{"compound": "Zr3GeO8", "space_group": "I-42m, No. 121", "method": "HSE06", "calculated least direct gap [eV]": 5.93, "calculated band gap with spin-orbit coupling [eV]": 5.72}
{"compound": "Zn3TeI4", "space_group": "I-4m2, No. 119", "method": "HSE06", "calculated least direct gap [eV]": 3.03, "calculated band gap with spin-orbit coupling [eV]": 2.71}
{"compound": "In2SeS2", "space_group": "I4_1md, No. 109", "method": "HSEsol", "calculated least direct gap [eV]": 2.68, "calculated band gap with spin-orbit coupling [eV]": 2.62, "density [g/cm³]": 4.08, "energy above competing phases [meV/atom]": 44}
{"compound": "Li2Ca(CO3)2·2H2O", "space_group": "P2_1/c, No. 14", "method": "r²SCAN+rVV10", "calculated least direct gap [eV]": 5.87}
{"compound": "SnO2", "space_group": "Pbcn, No. 60", "method": "HSE06", "calculated least direct gap [eV]": 3.20, "lab value": "SnO2 (P42/mnm): band gap 3.5 eV (approximate)"}
{"compound": "BiInO4", "space_group": "P2/c", "method": "HSE06", "calculated least direct gap [eV]": 1.18, "calculated band gap with spin-orbit coupling [eV]": 1.22}
{"compound": "MgAc2SiO6", "space_group": "Fm-3m, No. 225", "method": "HSE06", "calculated least direct gap [eV]": 5.56}
{"compound": "WGaN3", "space_group": "Cc, No. 9", "method": "r2SCAN", "calculated least direct gap [eV]": 2.30}